TiCrB3 in #63, at the lattice parameters of TiMoB3
functional: DFT (PBEsol)
density of states within about 0.2 eV of the Fermi level: 0.457 states/eV per atom
spin polarisation near the Fermi level: 40.99 %
largest spin moment on one atom: 1.278 μB

NiGeAs in F-43m
functional: DFT-LDA
density of states within about 0.2 eV of the Fermi level: 0.573 states/eV per atom
mean Fermi velocity: 6.266 10⁵ m/s